First-principles data

1. WSe2 (P6_3mc, No. 186): r2SCAN+D3(BJ) density 9.138 g/cm³, mean distance to the nearest neighbour 2.529 Å, lattice constant a 3.300 Å, lattice constant c 26.34 Å, shortest distance from W to another atom 2.528 Å [experiment: WSe2 (2H, P63/mmc): density = 9.35 g/cm³]
2. Sn7Si (I-42m, No. 121): GGA-PBEsol density 6.983 g/cm³, mean distance to the nearest neighbour 2.857 Å, lattice constant a 8.068 Å, lattice constant c 6.277 Å, mean distance from the Si site to its 6 nearest neighbours 2.880 Å
3. Pb4CdS5 (R-3m, No. 166): GGA-PBEsol density 7.498 g/cm³, mean distance to the nearest neighbour 2.881 Å, lattice constant a 4.103 Å, lattice constant c 50.18 Å, mean distance from the S site to its 6 nearest neighbours 2.902 Å
4. Ti2TaNb3 (P3m1, No. 156): r²SCAN density 8.686 g/cm³, mean distance to the nearest neighbour 2.795 Å, lattice constant a 4.634 Å, lattice constant c 5.709 Å, mean distance from the Nb site to its first shell of neighbours 2.928 Å